Simulation summary

SiOCH model surface of methylated a-SiO2 (2.8 Si-CH3/nm², 1.4 OH/nm²), reaction OH* + PhPO3H2 → C6H6O3P* + H2O (PhPO3H2 = phenylphosphonic acid), cell footprint 1.45 nm² | optB88-vdW//r2SCAN+rVV10 (remark: not checked against measurements; one patch of a glass that a learned potential made; the slab may have a lower form) | reaction energy from the separated reactants to the separated products: -0.71 eV
amorphous InGaZnO4 with a low mass density of 4.75 g cm⁻³, Zn atom (bonded to 4 O; 3.09 Å from the defect) at interstitial H (charge -1; as a hydroxyl; nearest metals Ga at 2.4 Å, In at 2.5 Å, Zn at 2.7 Å, In at 2.9 Å and In at 3.0 Å) | LAK on r2SCAN geometries (remark: such values missed their lab check; a learned potential made the glass; metals trap two of the electrons, and in HSE06 such forms are almost never as stable as charge +1) | C_Q(⁶⁷Zn): 31.3 MHz
m-hafnium dioxide, Mo_i defect, -1 charge state, S = 1/2, symmetry close to C1 | DD-PBE0 on HSE06 geometries | N↑ − N↓ summed over all Hf atoms: -0.07 electrons | N↑ − N↓ summed over all Mo atoms: 0.89 electrons | N↑ − N↓ summed over all O atoms: 0.18 electrons
bare Ru(0001) surface, isopropoxodimethylaluminium adsorbed on a full inhibitor layer of aniline (bound by aniline → C6H6N* + ½ H2; 1.9 per nm²), cell footprint 1.57 nm² | optB88-vdW//r2SCAN+rVV10 (remark: not checked against measurements) | ΔE_ads for the molecularly adsorbed state (negative = stable): -1.85 eV
bare Si(100), with buckled dimers (p(2×2)), C atom (bonded to 2 H and 2 C; 2.9 Å above the adsorbate-free surface's top heavy atom) of intact adsorbed BuSH, coverage 0.85 per nm² | PBEsol ΔSCF on r2SCAN+rVV10 geometries (remark: its lab check passed, but had no case like this) | C 1s binding energy (referenced to the vacuum level of the adsorbate-free surface, calibrated to one measured line): 290.13 eV